| formula | space group | system | method | remark | shortest interatomic distance [Å] |
|---|---|---|---|---|---|
| Ca2Ir2Al3 | C2/m | - | DFT-r2SCAN | - | 2.511 |
| Cu2NiRh | C2/m | - | DFT-PBEsol | - | 2.498 |
| Ca3N2 (calcium nitride) | C2/m | - | DFT-HSE06 | - | 2.320 |
| Ag4SbSe4 | C2/m | - | DFT-PBEsol | - | 2.567 |
| Zn2SrCs2S4 | C2/m | - | DFT-PBEsol | - | 2.269 |
| SnPb3Se2Te2 | Cm | - | DFT-HSE06 | - | 2.945 |
| ZrHgS2 | C2/c | - | DFT-PBEsol | - | 2.543 |
| Sn2Au3Sr | C2/m | - | DFT-r2SCAN | - | 2.698 |
| Sn3Pt2MgSr2 | Cm | - | DFT-r2SCAN | - | 2.711 |
| Au8Zn2Sn | C2/m | - | DFT-r2SCAN | - | 2.663 |
| monoclinic V6C5 | C2/m | - | DFT-r2SCAN | - | 1.917 |
| Ni5Pt2Fe2 | C2/m | - | DFT-r2SCAN | - | 2.457 |
| anti-B-sesquioxide-type magnesium nitride | C2/m | - | DFT-r2SCAN | - | 2.022 |
| AgHg2InS4 | Cm | - | DFT-r2SCAN | - | 2.441 |
| LaIn3Bi2 | C2/c | - | DFT-r2SCAN | - | 3.130 |
| SrRhBi | P21/m | - | DFT-r2SCAN | - | 2.693 |
| Y4Co4Ga | C2/m | - | DFT-PBEsol | - | 2.247 |
| VPd2NiGe2 | P21/m | - | DFT-PBEsol | - | 2.360 |
| Ni2PdGe2 | Pm | - | DFT-r2SCAN | - | 2.351 |
| In3Ti4Hf2 | C2/m | - | DFT-r2SCAN | - | 2.843 |
| ZnNaCsS2 | C2/c | - | DFT-HSE06 | - | 2.371 |
| Ni4MnGe | C2/m | - | DFT-r2SCAN | - | 2.493 |
| Mo5Nb | C2/m | - | DFT-r2SCAN | - | 2.730 |
| Sc5GeSe5 | C2/m | - | DFT-r2SCAN | - | 2.664 |
| Ba7Sb4O | C2/m | - | DFT-HSE06 | - | 2.392 |
| Zn2SrK2S4 | C2/m | - | DFT-HSE06 | - | 2.282 |
| GaVO4 (gallium vanadate) | C2/m | - | DFT-HSE06 | - | 1.621 |
| SnK2RbSb3 | Cm | - | DFT-PBEsol | - | 2.869 |
| LaSbP2(010) | Cm | 11.9 Å thick film | DFT-r2SCAN | doubtful: the cells may differ in a second way, such as a distortion that only some of them made, so their differences needn't come from the stated change | 2.387 |
| Ba2Pt2In | C2/c | - | DFT-r2SCAN | - | 2.766 |
| ZnCaTeO5 | C2/c | - | DFT-HSE06 | - | 1.875 |
| MgK2GeS4 | C2 | - | DFT-HSE06 | - | 2.221 |